Simulation summary

[LDA] SrTiO3 perovskite (1 Sr_Ti + 1 O vacancy per 8 f.u.), lowest-energy configuration found, zero stress, space group P1, pseudocubic axes a ≤ b ≤ c, single-domain response at 0 K and constant strain (remark: the same calculation in r2SCAN+rVV10 missed its lab check; the cell is polar, so this may be a frozen ferroelectric's response; omits the quantum motion that keeps real SrTiO3 non-polar): minimum eigenvalue of the total (electronic + ionic) dielectric tensor = 37.4, median eigenvalue of the static permittivity tensor εs = 60.9, static relative permittivity εr (maximum principal value) = 67.1
[r2SCAN+rVV10 with PBEsol's Born charges and ε∞] TiO2 (rutile), monodomain C2/c phase in a (111) film, in-plane lattice taken 25% of the way from unstrained to that of WO2, ideal rutile axes a ≤ b, fixed cell at 0 K (remark: this method missed its lab check; undoped rutile TiO2 comes out much too soft): minimum eigenvalue of the total (electronic + ionic) dielectric tensor = 156, median eigenvalue of the static permittivity tensor εs = 162, static relative permittivity εr (maximum principal value) = 329
[r2SCAN+rVV10 with PBEsol's Born charges and ε∞] perovskite SrTiO3 with 1 Y and 1 Ta both substituting for Ti per 8 formula units, lowest-energy configuration found, zero stress, space group P1, pseudocubic axes a ≤ b ≤ c, single-domain response at 0 K and constant strain (remark: this method missed its lab check; the cell is polar, so this may be a frozen ferroelectric's response; omits the quantum motion that keeps real SrTiO3 non-polar): minimum eigenvalue of the total (electronic + ionic) dielectric tensor = 39.3, median eigenvalue of the static permittivity tensor εs = 79.6, static relative permittivity εr (maximum principal value) = 84.6
[GGA-PBEsol] SrTiO3 with the perovskite structure, (111) film biaxially strained by -3%, C2/m structure, pseudo-cubic cell with a ≤ b ≤ c, single domain, clamped at constant strain, 0 K (remark: the same calculation in r2SCAN+rVV10 missed its lab check; functionals disagree over twofold along one direction; omits the quantum motion that keeps real SrTiO3 non-polar): minimum eigenvalue of the total (electronic + ionic) dielectric tensor = 183, median eigenvalue of the static permittivity tensor εs = 218, static relative permittivity εr (maximum principal value) = 453
[r2SCAN+rVV10 with PBEsol's Born charges and ε∞] LaScO3 with the perovskite structure, monodomain P21/m phase under +1% (001) epitaxial strain, pseudocubic axes chosen so that a ≤ b, 0 K, lattice vectors fixed (remark: not checked against measurements): minimum eigenvalue of the total (electronic + ionic) dielectric tensor = 28.5, median eigenvalue of the static permittivity tensor εs = 32.7, static relative permittivity εr (maximum principal value) = 32.8
[r2SCAN+rVV10 with PBEsol's Born charges and ε∞] perovskite CaTiO3 with 1 Y for Ti and 1 Nb for Ti in 8 formula units, lowest arrangement found, stress-free, space group P1, pseudocubic axes a ≤ b ≤ c, single domain at 0 K and fixed strain (remark: this method missed its lab check; the cell is polar, so this may be a frozen ferroelectric's response; r2SCAN+rVV10 overestimates undoped CaTiO3's permittivity): minimum eigenvalue of the total (electronic + ionic) dielectric tensor = 76.9, median eigenvalue of the static permittivity tensor εs = 154, static relative permittivity εr (maximum principal value) = 194
[GGA-PBEsol] perovskite BaTiO3 with 1 Sn for Ti in 8 formula units, stress-free, space group R3m, pseudocubic axes a ≤ b ≤ c, single domain at 0 K and fixed strain (remark: the same calculation in r2SCAN+rVV10 missed its lab check; the cell is polar, so this may be a frozen ferroelectric's response): minimum eigenvalue of the total (electronic + ionic) dielectric tensor = 31.3, median eigenvalue of the static permittivity tensor εs = 50.3, static relative permittivity εr (maximum principal value) = 50.3
[GGA-PBEsol] TiO2:Ba (rutile, 1 Ba_Ti + 1 V_O in 8 f.u.), lowest-energy config. found, zero-stress cell, s.g. Cm, ideal-rutile axes a ≤ b, monodomain, const. strain, 0 K (remark: the same calculation in r2SCAN+rVV10 missed its lab check; the rutile cell is partly reconstructed; undoped rutile TiO2 comes out much too soft): minimum eigenvalue of the total (electronic + ionic) dielectric tensor = 12.2, median eigenvalue of the static permittivity tensor εs = 28.6, static relative permittivity εr (maximum principal value) = 38.6